HSE06+D3 predicts that C4H7BrClNS2 in Cc (at 0.5 GPa) has a calculated electronic band gap of 3.58 eV. HSEsol gives Hf6CuAuAl4 in I4/mmm a calculated electronic band gap of 0.00 eV. WC gives the magnesium tungsten oxide MgW2O6 in P-31m a calculated electronic band gap of 0.00 eV. M06-SX gives the cadmium mercury telluride Cd3HgTe4 in Fmm2 (+1.5% uniaxial strain along [110]) a calculated electronic band gap of 1.11 eV. Experimentally, Cd0.75Hg0.25Te (alloy, F-43m) has an optical gap of 1.03 eV (film, electrodeposited, annealed at 300 C, optical absorption).